Computed values

Formula; Symmetry; Method; Remark; Result
CsDyMg2S4; R-3m; HSE; 4f levels left out; calculated smallest direct gap 3.29 eV
BaCuScSe3; C2/m; HSEsol; -; "calculated smallest direct gap 1.27 eV; volumetric mass density 5.56 g/cm^3; E_compound − E_competing phases 126 meV atom⁻¹"
CdS2O7; P21/c; r2SCANh; -; "calculated smallest direct gap 6.00 eV; volumetric mass density 2.89 g/cm^3; E_compound − E_competing phases 14 meV atom⁻¹"
RbTl2Bi3Te6; P-3m1; HSE; -; calculated smallest direct gap 0.86 eV
orthorhombic perovskite NaMgH3; -; HSE; -; calculated smallest direct gap 4.53 eV
CrMoO3; R-3; HSE; -; "calculated smallest direct gap 2.60 eV; volumetric mass density 6.28 g/cm^3"
Ba2ZnF6; Cmce; HSE; -; "calculated smallest direct gap 7.35 eV; volumetric mass density 5.45 g/cm^3"
FeTiTa2O8; P2; GGA-PBE; -; calculated smallest direct gap 0.15 eV
Ca3BiI3; Pm-3m; HSE; -; calculated smallest direct gap 1.99 eV
Cu2TcI6; R-3; r2SCAN+rVV10; -; calculated smallest direct gap 0.50 eV
K3InP2; Ibam; HSE; -; calculated smallest direct gap 1.65 eV
(C6O2Br4)(Cl2); P21/c; r2SCAN+D4; -; calculated smallest direct gap 1.40 eV
KAsO3; Pbcn; HSE; -; calculated smallest direct gap 5.33 eV
La3BiSe3; Cc; r2SCAN+rVV10; -; calculated smallest direct gap 0.94 eV
KCrF3; P3121; GGA-PBE; -; calculated smallest direct gap 0.29 eV
La2BiH3; P-3m1; r2SCANh; -; "calculated smallest direct gap 1.77 eV; calculated band gap with SOC 1.04 eV; volumetric mass density 7.14 g/cm^3; E_compound − E_competing phases 36 meV atom⁻¹"